Simulation summary

Task: estimate the r2SCAN+rVV10 result for the band of the Hf-O stretch of O bonded to Hf and In (mixed with the motion of the slab's own bonds; one mode per cell) at the reacting site after the step Hf-O-H* + InMe3 → Hf-O-InMe2* + CH4 (earlier: HfCl4 binds at O-H and loses Cl as HCl, then H2O replaces the grafted group's Cl with OH, releasing HCl (three times)) on α-cristobalite SiO2(101) with 4.9 single silanols per nm² (1.6 nm² cell) (remark: the product may have lower forms).
Answer: mean length of the stretching bonds 1.942 Å and Cartesian force constant between the bond's two atoms (along the bond) 19.0 eV/Å²